DFT results

Compound	Space group	Case	Method	Result
Ag2 As1 Na1 O4	I-42m	-	MACE-MPA-0 (machine-learned potential)	shear modulus (Hill average) 12.12 GPa; Young's modulus (Hill average) 33.93 GPa; elastic constant C11 68.41 GPa; elastic constant C12 43.48 GPa; elastic constant C13 52.08 GPa; elastic constant C33 84.89 GPa
I4 Mg1 V1	P2/m	nanosheet, layer count 2	r2SCAN+D3(BJ)	net moment 0.50 μB per atom
Hf1 Pt4 Sc1 Si2	Amm2	Ge_{Si} (next to 3 Hf and 6 Pt), Ge doping level: 25%	DFT-PBEsol	density of states within about 0.4 eV of the Fermi level 0.344 states/eV per atom
Ag2 Ca3 P4 Zn2	P-3m1	neutral V_{Zn}, supercell of 33 atoms	DFT-r2SCAN	density of states within about 0.4 eV of the Fermi level 0.244 states/eV per atom
Br4 Hg1 In2 Pb1	C2/m	-	DD-r2SCANH	theoretical band gap 2.01 eV
alpha-quartz silicon(IV) oxide	P3221	Li_{Si}, Li doping level: 8.33%	DFT-r2SCAN	lattice constant a 4.955 Å; lattice constant c 5.393 Å; mean distance from the doped site to its 4 nearest neighbours 1.844 Å; change in volume per atom 1.450 %
Ru1 Si2 Ta2	C2/m	(100) slab, t_film = 8.6 Å	DFT-PBEsol	work function 4.27 eV
RaAs3	C2/m	-	rMS-RPBEl	density of states within about 0.4 eV of the Fermi level 0.102 states/eV per atom
Ca1 Mg1 Se4 Zn2	Amm2	-	DFT-HSE06	mean electron mass 0.20 electron masses
Ge1 Mn2	P63/mmc	As_{Mn} (11-fold site), substitution level 1/24	SevenNet-0 (machine-learned potential)	substitution energy 1.29 eV
Cu2 K1 Na1 Te2	P-3m1	(11-20) slab, t_film = 6.6 Å	HISS	ionization potential 5.18 eV
ordered BeSe0.5Te0.5	I-42d	-	DFT-PBEsol	energy of formation -0.56 eV per atom